With r2SCAN, we obtain for intermetallic YPdGa (Pnma, orthorhombic) a formation enthalpy of -0.9 eV per atom.